First-principles data

r²SCAN+rVV10 gives the reaction Si-O + NH3 → Si-NH2 + H-O of one molecule with one Si-O bond in non-crystalline TiSi₂O₆ (precursor state, intact molecule beside a representative 1.61 Å bond in a 134° Si–O–Si bridge, target Si bound to 4 O, departing O to 2 Si) (remark: a learned potential made the glass; other bonds change too) a Bader charge of the attacked Si of 3.25 e, a Bader charge of the leaving O of -1.63 e, a Bader charge of the molecule's N of -1.30 e and a Bader charge of the transferred H of 0.47 e.

ωB97M-V with measured sublimation enthalpies gives the conversion of RuO₄(g) + 4/3 SiH₄(g) into Ru(s) + 4/3 SiO(g) + 8/3 H₂O(g) (remark: this method missed its lab check) a reaction enthalpy at 298 K of -8.05 eV.

r²SCAN gives vacancy-mediated migration of Sc in C1 Ta1 (Fm-3m) (replacing tantalum, with a tantalum-site vacancy as its partner) (remark: not checked against measurements; a saddle isn't fully relaxed; activation energies built on it missed their lab check) a migration barrier (in all three dimensions) of 5.58 eV and a top of the highest hop in which the guest moves (above the lowest guest-vacancy pair) of 4.79 eV.

HSE06 ΔSCF on r²SCAN geometries gives non-crystalline In-Zn oxide of metal composition In:Zn = 1:3 (pristine structure from quench run 6) (remark: such values missed their lab check; a learned potential made the glass) a change in the mean binding-energy difference O 1s less In 3d (relative to crystalline In2O3) of -0.14 eV and a change in the mean binding-energy difference O 1s less Zn 2p (relative to crystalline ZnO) of -0.43 eV.

DD-r²SCAN gives a Ba substitutional on Hf next to a H interstitial (Ba(Hf)–Hᵢ) in monoclinic HfO₂ (M_tot = 1 μ_B at q = 0, M_tot = 0 μ_B at q = -1, metastable state at q = -1) (remark: one charge is never the lowest (negative U); the host also self-traps holes; such barriers missed their lab check, and real ones can be far lower) a Marcus capture barrier (hole capture at charge -1) of 0.02 eV.

DD-PBE0 on HSE06 geometries predicts that a B substitutional on Al next to a Zr substitutional on Al (B(Al)–Zr(Al)) in wurtzite AlN (P6₃mc) (charge 0, spin 1/2, about C1 symmetry, nucleus: Al with 4 N at 1.89 to 1.91 Å, 5.31 Å from the atom with the most spin) (remark: the isotropic part lacks core polarization) has an isotropic ²⁷Al hyperfine coupling a of 13.1 MHz and an axial ²⁷Al hyperfine coupling b (A∥ = a + 2b) of 0.76 MHz.

CCSD(T)//ωB97X-D3(BJ) predicts that the gas-phase dissociative electron attachment e⁻ + YCl2(NHtBu) → YCl2 + NHtBu⁻ (remark: not checked against measurements) has a thermochemical threshold energy at 0 K of 3.38 eV.

RPBE predicts that migration of zinc in the plane of the coincidence interface between Ir(111) and the Ti-terminated (111) face of TiN (coincidence-site match of 16:13 surface cells, θ = 13.9°, TiN strain 0.8%, 0.8%) (remark: the same calculation in r2SCAN missed its lab check; an idealized interface; metastable, as the host can rebuild around the defect) has an energy of the pair of substitutional Zn and a vacancy on Ir sites above the most stable state of Zn there of 1.19 eV.

ωB97M-V//ωB97X-D3(BJ) predicts that gaseous Mo(PH3) (name: (phosphine)molybdenum) has a Mo 5s share of the extra electron's orbital in the fragmented anion of 94 %, a share of the extra electron's orbital in the fragmented anion that lies outside the free atoms' occupied shells of 4 % and a root-mean-square radius of the extra electron's orbital in the fragmented anion of 2.9 Å.

r²SCAN+rVV10 predicts that the polar Pca2₁ phase of HfO₂ with 6.25 cat.% Mg and 12.5 cat.% Ta (zero pressure, single Hf₂₆Ta₄Mg₂O₆₄ SQS realization, uniform (no nucleation or domain walls) switching through the tetragonal phase) (remark: this method missed its lab check; the tetragonal structure is distorted; real films switch at far lower fields) has an intrinsic coercive field from the path's steepest slope (forward) of 14.7 MV/cm and an intrinsic coercive field from the path's steepest slope (backward) of 15.2 MV/cm.

r²SCAN+rVV10//rev-vdW-DF2 predicts that the reaction SiH3Cl* → SiH2Cl* + H* on Co/Si-terminated CoSi(100) precovered with 3.2 Me-amd per nm² (1.56 nm² cell, Me-amd: N,N'-dimethylacetamidinate) (remark: the same calculation in rev-vdW-DF2 missed its lab check on clean surfaces' barriers; the layer rearranges into a lower form than its reference; the layer has a lower arrangement that the search missed; the surface itself rearranges; the layer rearranges into a higher form than its reference, and a lower one may exist; the slab's lower magnetic state isn't used) has a reverse activation barrier from the separately adsorbed products of 0.85 eV.

r²SCAN with a full core hole predicts that an O atom (of a hydroxyl; neighbours In at 2.21 Å (which has 5 O), In at 2.25 Å (6 O), In at 2.45 Å (6 O); H at 0.975 Å; 0.98 Å from the defect) at interstitial H (charge +1; as a hydroxyl; nearest metals In at 2.6 Å, In at 2.6 Å, In at 2.6 Å, In at 2.7 Å and Zn at 2.8 Å) in amorphous In-Zn oxide (In:Zn = 2:1) (1 eV broadening, energy scale calibrated to ZnO's measured peak) (remark: such values missed their lab check; a learned potential made the glass; includes a lasting rearrangement of the glass) has an onset of the O K-edge absorption (where the cross-section reaches 0.25 Mb) of 533.03 eV, a centroid of the O K-edge absorption (over 528 to 548 eV) of 539.19 eV, a peak energy of the O K-edge absorption (1st of 3 peaks) of 535.7 eV, a peak energy of the O K-edge absorption (2nd of 3 peaks) of 538.3 eV and a peak energy of the O K-edge absorption (3rd of 3 peaks) of 546.1 eV.

r²SCAN on HSE06 geometries gives a Fe substitutional on Ga next to a Li substitutional on Ga (Fe(Ga)–Li(Ga)) in wurtzite GaN (P6₃mc) (charge +1, spin 3, about Cs symmetry, nucleus: Ga with 4 N at 1.93 to 1.95 Å, 5.57 Å from the atom with the most spin, mean of 2 alike) (remark: may be spin-contaminated) a quadrupole coupling eQVzz/h of ⁶⁹Ga of 11.9 MHz and a net spin on the atom (in its Voronoi cell) of -0.007 electrons.

r²SCAN+rVV10 predicts that the reaction B-N + H2S → B-SH + H-N of one molecule with one B-N bond in sp²-hybridized amorphous BN (at one 1.48 Å bond selected for low transition-state and product energies, attacked B coordinated by 3 N, leaving N by 3 B, B–N–B angles of 102° and 143° to the breaking bond) (remark: not checked against measurements; the glass is a bond-switching model) has an energy of the molecule beside the bond before it reacts (relative to the free gas and the empty glass) of -0.53 eV.

HSE06-D3(BJ)//r²SCAN+rVV10 with a ωB97M-V cluster correction gives the reaction O-Si(OH)(OEt)2* + H2O → O-Si(OH)2(OEt)* + EtOH (co-reactant's ligand exchange; following O-H* + Si(OEt)4 → O-Si(OEt)3* + EtOH and then O-Si(OEt)3* + H2O → O-Si(OH)(OEt)2* + EtOH; the grafted Si is bonded to one O of the surface) on α-cristobalite SiO₂(101) at a hydroxyl coverage of 4.9 nm⁻² (one OH per silanol Si) (1.63 nm² supercell) (remark: r2SCAN+rVV10 missed its lab check on barriers; a higher saddle may lie on the way) an activation barrier (from the adsorbed state) of 1.41 eV, a transition-state energy (relative to the separated reactants) of 0.66 eV and a reverse barrier (from the adsorbed products) of 1.32 eV.

CCSD(T)//ωB97X-D3(BJ) gives the gas-phase dissociative ionization e⁻ + SiCl3(StBu) → SiCl3 + StBu⁺ (rearranged) + 2 e⁻ (remark: not checked against measurements) a thermochemical threshold energy at 0 K of 10.23 eV.

r²SCAN predicts that Re_i in amorphous TiB₂ (initially placed in the largest voids and relaxed, averaged over sites) (remark: a learned potential made the glass) has a Bader charge of Re (at rest) of 0.05 e, a Bader volume of Re (at rest) of 15.5 Å³, a magnetic moment of Re (at rest) of 0 μB and a distance from Re to its nearest atom (at rest) of 2.12 Å.

RPBE on r²SCAN geometries predicts that a K substitutional on Mo (K(Mo)) in Mo1 N1 (Pnma) (remark: not checked against measurements; the perfect host can distort, which makes this less sure) has a solution energy (against bulk K and bulk Mo) of 4.27 eV.

DD-r²SCAN gives an Ir interstitial (Irᵢ) in ZB GaAs (most stable geometry for each charge state) (remark: the spin is unsure) a transition level above valence band (+1/0) of 0.46 eV, a pressure coefficient of the transition level's height above the valence band (+1/0) of -7 meV/GPa and a pressure coefficient of the transition level's depth below the conduction band (+1/0) of 121 meV/GPa.

HSE06 gives Nb on Sn's site next to a vacancy of Sn in rutile SnO2 (P42/mnm) (in its lowest form at each charge) (remark: the supercell may bias an open shell's anisotropy; not checked against measurements) a change in formation energy at a hydrostatic volume change of -1.5% (charge -2, Fermi level at the valence band top) of 121 meV, a change in formation energy at a hydrostatic volume change of +1.5% (charge -2, Fermi level at the valence band top) of -144 meV, a change in formation energy at -2% biaxial strain in the (001) plane (charge -2, Fermi level at the valence band top) of 324 meV, a change in formation energy at +2% biaxial strain in the (001) plane (charge -2, Fermi level at the valence band top) of -403 meV, a change in formation energy at -1% strain under uniaxial stress along [100] in the most favourable orientation (charge -2, Fermi level at the valence band top) of 33 meV and a change in formation energy at +1% strain under uniaxial stress along [100] in the most favourable orientation (charge -2, Fermi level at the valence band top) of -45 meV.

r²SCAN predicts that an O atom (bonded to 4 In; 3.80 Å from the defect) at an O vacancy holding two H (charge 0; as two H on metals; the missing O was bonded to 3 In and 1 Zn; nearest metals In at 2.0 Å, Zn at 2.3 Å, In at 2.5 Å, In at 2.5 Å and Zn at 2.6 Å) in amorphous In-Ga-Zn oxide (In:Ga:Zn = 2:1:3) (remark: not checked against measurements; a learned potential made the glass; with the core hole its sign may differ) has an initial-state O 1s binding-energy shift (relative to its element's mean in the defect-free film) of 0.06 eV and an initial-state O 1s binding-energy shift (relative to the same atom without the defect) of 0.00 eV.

optB88-vdW//rev-vdW-DF2 gives CO* → C* + O* on Al/Co-terminated CoAl(110) (remark: not checked against measurements) a reaction energy (each species adsorbed separately) of 0.19 eV.

LAK on r²SCAN geometries predicts that an O atom (bonded to 1 Ga and 2 Zn; 2.89 Å from the defect) at an O vacancy holding two H (charge +2; as one H on metal and a hydroxyl; the missing O was bonded to 1 In, 1 Ga and 2 Zn; nearest metals Ga at 1.9 Å, Zn at 2.0 Å, In at 2.6 Å, Ga at 3.3 Å and Zn at 3.5 Å) in amorphous 1:1:4 indium-gallium-zinc oxide (remark: such values missed their lab check; a learned potential made the glass; the structure isn't a minimum in HSE06) has a quadrupole coupling C_Q of ¹⁷O of 5.37 MHz.

TASK predicts that an O vacancy near the interface of monoclinic ZrO2(001) on amorphous SiO2 (1.8 Å into the monoclinic ZrO2 from interface 2, at a site bonded to 3 Zr) (remark: one site in one model; shallow levels aren't counted) has a stable charge with the Fermi level at the VBM of monoclinic ZrO2 of 2 e and a stable charge with the Fermi level at the CBM of monoclinic ZrO2 of -2 e.